At the r2SCAN level, Tl4ThTe4 (C2/m) shows a formation energy from the elements of -0.76 eV atom⁻¹.